First-principles data

| crystal | space group | functional | remark | theoretical absorption threshold measured from the band-gap energy [eV] | direct absorption edge (α = 10 μm⁻¹) [eV] | α at 589 nm (direct transitions only) [per μm] | ideal solar cell efficiency η (thickness L = 0.5 μm, direct absorption) [%] |
|---|---|---|---|---|---|---|---|
| K$_2$TiS$_3$ | C2/c | r2SCAN+rVV10 shifted to the HSE06 gap | - | 0.01 | 2.24 | 0.00 | 19.9 |
| AgBr4Cl | P-1 | r2SCAN+rVV10 shifted to the HSE06 gap | - | 0.14 | 2.65 | 0.00 | 13.4 |
| α-magnesium bismuthide | - | r2SCAN+rVV10 shifted to the HSE06 gap | - | 0.54 | 1.51 | 24 | 2.1 |
| Fr$_2$Cd$_2$Te$_3$ | C2/m | r2SCAN+rVV10 shifted to the HSE06 gap | - | 0.09 | 2.81 | 1.3 | 24.3 |
| Na2AgNbSe4 | I-42m | r2SCAN shifted to the HSE06 gap | - | 0.20 | 2.11 | 9.5 | 22.9 |
| ordered ZnTe$_{0.5}$Se$_{0.5}$ | P3m1 | r2SCAN+rVV10 shifted to the HSE06 gap | - | 0.51 | 3.59 | 1.5 | 20.8 |
| RbCuNb$_3$Cl$_9$ | P-1 | r2SCAN shifted to the HSE06 gap | - | 0.03 | 1.66 | 6.2 | 26.3 |
| AgBSe$_2$ | P2$_1$ | r2SCAN shifted to the HSE06 gap | - | 0.46 | 2.50 | 7.5 | 16.6 |
| PrBiCu2O2Se2 | P4mm | r2SCAN shifted to the HSE06 gap | 4f levels left out | 0.05 | 2.56 | 4.5 | 31.1 |
| CsWOBr4 | C2 | r2SCAN+U+rVV10 shifted to the HSE06 gap | - | 0.64 | 2.99 | 0.43 | 14.5 |
| HfZr2Pt4Sb4 | I-42m | r2SCAN shifted to the HSE06 gap | - | 0.65 | 2.09 | 11 | 14.3 |
| Ca2MgP2 | Cmc21 | r2SCAN shifted to the HSE06 gap | - | 0.29 | 3.02 | 0.00 | 11.4 |
| K$_2$PdBr$_2$Cl$_2$ | Cmmm | r2SCAN+rVV10 shifted to the HSE06 gap | - | 1.07 | 4.19 | 0.00 | 1.2 |
| Ba$_2$YMnS$_5$ | Cmc2$_1$ | r2SCAN+rVV10 shifted to the HSE06 gap | - | 0.08 | 1.04 | 10 | 27.3 |
| K$_2$SrNpBr$_8$ | P2/m | r2SCAN+rVV10 shifted to the HSE06 gap | - | 0.02 | 5.05 | 0.00 | 10.5 |
| Pu$_2$H$_4$Se | R-3m | r2SCAN shifted to the HSE06 gap | - | 0.13 | 2.59 | 0.00 | 10.6 |